Computed values

ScB3N4 (Amm2), Imm2 order by r2SCAN -> spectral reflectance at 589 nm 19.06 %, real part of the complex refractive index at 589 nm 2.546, extinction coefficient at 589 nm 0.090, real part of the complex refractive index at 193 nm 2.435
MgZnSiAl2 (I4mm), +3% uniaxial strain along [110], other dimensions held by r2SCAN -> spectral reflectance at 589 nm 56.72 %, real part of the complex refractive index at 589 nm 5.480, extinction coefficient at 589 nm 2.943, extinction coefficient at 193 nm 2.224
Zr2GePTe2 (P-4m2) by rSCAN -> spectral reflectance at 589 nm 41.91 %, real part of the complex refractive index at 589 nm 3.958, extinction coefficient at 589 nm 1.635, real part of the complex refractive index at 193 nm 1.538, extinction coefficient at 193 nm 2.334
palladium platinum silicide PdPt3Si8 (Pm-3m) by PBEsol -> spectral reflectance at 589 nm 44.11 %, extinction coefficient at 589 nm 2.118, extinction coefficient at 193 nm 2.210
hafnium vanadium tungsten oxide HfV2WO10 (P4) by r²SCANh -> spectral reflectance at 589 nm 16.62 %, real part of the complex refractive index at 589 nm 2.377, extinction coefficient at 589 nm 0.000, real part of the complex refractive index at 193 nm 1.845, extinction coefficient at 193 nm 1.382
body-centered tetragonal indium, +2% uniaxial strain along [001] by TM -> spectral reflectance at 589 nm 91.32 %, real part of the complex refractive index at 589 nm 0.931, extinction coefficient at 589 nm 6.258, real part of the complex refractive index at 193 nm 0.088, extinction coefficient at 193 nm 1.796 [lab value: unstrained In (I4/mmm): refractive index = 1 (at 488 nm)]
In3GaP3Bi (Cm) by r2SCAN -> spectral reflectance at 589 nm 37.71 %, real part of the complex refractive index at 589 nm 3.884, extinction coefficient at 589 nm 1.044, real part of the complex refractive index at 193 nm 1.130, extinction coefficient at 193 nm 2.377
InB3NP3 (Pm), at 3 GPa by PBEsol -> spectral reflectance at 589 nm 38.00 %, real part of the complex refractive index at 193 nm 1.583, extinction coefficient at 193 nm 2.287
Mg8S3O2SeTe2 (Pmm2) by PBEsol -> spectral reflectance at 589 nm 17.92 %, real part of the complex refractive index at 589 nm 2.465, real part of the complex refractive index at 193 nm 2.082, extinction coefficient at 193 nm 1.932
VTi2Si3C6 (P3m1) by r2SCAN -> spectral reflectance at 589 nm 35.80 %, real part of the complex refractive index at 589 nm 3.816, extinction coefficient at 589 nm 0.764, real part of the complex refractive index at 193 nm 1.788, extinction coefficient at 193 nm 1.816
gold (Fm-3m), -1.5% biaxial strain in the (111) plane by r2SCAN (remark: doubtful: two programs disagree under PBEsol) -> spectral reflectance at 589 nm 73.07 %, real part of the complex refractive index at 589 nm 0.678, extinction coefficient at 589 nm 2.693, real part of the complex refractive index at 193 nm 1.652 [lab value: unstrained Au (Fm-3m): refractive index = 0.2 (at 600 nm, interference layer reflectometry)]
CsCl-type RuTi by SCAN -> spectral reflectance at 589 nm 59.32 %, real part of the complex refractive index at 589 nm 5.812, extinction coefficient at 589 nm 3.279, real part of the complex refractive index at 193 nm 0.884, extinction coefficient at 193 nm 2.930